DFT results

According to DFT-LDA, TiTa3C3 (R3m) has an electronic density of states near the Fermi level (within about 0.4 eV) of 0.423 states/eV per atom.
According to DFT (PBE), Zn substituting for Pt in Ti2VPt (Fm-3m) (1 in 8) has an electronic density of states near the Fermi level (within about 0.4 eV) of 0.970 states/eV per atom, a spin polarisation of the electronic states near the Fermi level of -41.36 %, a total magnetic moment per cell of 8.584 Bohr magnetons and a largest single-site spin moment (m_max) of 1.302 Bohr magnetons.
According to GFN1-xTB (tight binding), a neutral missing Se atom (VSe) (5-fold site) in Nb2Se3 (P-1) (30-atom host supercell) has an electronic density of states near the Fermi level (within about 0.4 eV) of 1.304 states/eV per atom.
At the DFT (r2SCAN) level, Mo3Si5C8 (P3m1) shows an electronic density of states near the Fermi level (within about 0.4 eV) of 0.378 states/eV per atom.
According to DFT (r2SCAN), neutral H in an interstitial position (H_i) in Nb2W2CN3 (Pm) (24-atom host supercell) has an electronic density of states near the Fermi level (within about 0.4 eV) of 0.272 states/eV per atom.
At the DFT (PBE) level, fcc iridium (Fm-3m) shows an electronic density of states near the Fermi level (within about 0.4 eV) of 0.932 states/eV per atom.
At the DFT (r2SCAN) level, a F-on-B substitution (FB) (site 2 of 2) in ThCr2B6 (Immm) (16.7% F-doped) shows an electronic density of states near the Fermi level (within about 0.4 eV) of 0.346 states/eV per atom, a spin polarisation of the electronic states near the Fermi level of 5.48 % and a total magnetic moment per cell of 2.344 Bohr magnetons.
According to DFT (PBE), HfVZn6 (P4/mmm) has an electronic density of states near the Fermi level (within about 0.4 eV) of 0.556 states/eV per atom.
According to DFT-LDA, a Br-on-Se substitution (Br_Se) (site 3 of 4) in VSSe (P3m1) (8.33% Br-doped) has an electronic density of states near the Fermi level (within about 0.4 eV) of 0.614 states/eV per atom, a spin polarisation of the electronic states near the Fermi level of -14.86 %, a total magnetic moment per cell of 7.276 Bohr magnetons and a largest single-site spin moment (m_max) of 0.792 Bohr magnetons.
According to rSCAN, P substituting for B (6-fold site) in FeB4 (Pnnm) (12.5% P) has an electronic density of states near the Fermi level (within about 0.4 eV) of 0.255 states/eV per atom, a spin polarisation of the electronic states near the Fermi level of -4.47 %, a total magnetic moment per cell of 1.834 Bohr magnetons and a largest single-site spin moment (m_max) of 1.077 Bohr magnetons.
At the WC level, W2GeSi3 (P2/m) shows an electronic density of states near the Fermi level (within about 0.4 eV) of 0.157 states/eV per atom.
According to AM05, In substituting for Fe in Co3NiFe8 (Pm-3m) (1 in 16) has an electronic density of states near the Fermi level (within about 0.4 eV) of 0.888 states/eV per atom, a spin polarisation of the electronic states near the Fermi level of -50.07 %, a total magnetic moment per cell of 50.29 Bohr magnetons and a largest single-site spin moment (m_max) of 2.687 Bohr magnetons.
According to DFT (PBE), a W-on-Hf substitution (WHf) in Ti2HfCN2 (P3m1) (1/4 substitution) has an electronic density of states near the Fermi level (within about 0.4 eV) of 0.380 states/eV per atom.
At the PW91 level, Li3Pb (Fm-3m) shows an electronic density of states near the Fermi level (within about 0.4 eV) of 0.311 states/eV per atom.
According to WC, an Ir-on-Ru substitution (IrRu) in LiCrRu2 (Fm-3m) (1/16 substitution) has an electronic density of states near the Fermi level (within about 0.4 eV) of 0.767 states/eV per atom.
According to DFT (PBEsol), HfZr3Ti2N6 (Amm2) has an electronic density of states near the Fermi level (within about 0.4 eV) of 0.363 states/eV per atom.